Simulation summary

HSE06 hybrid DFT predicts that Cd1 Pb1 S1 Se1 (No. 25) has a calculated band gap of 1.55 eV.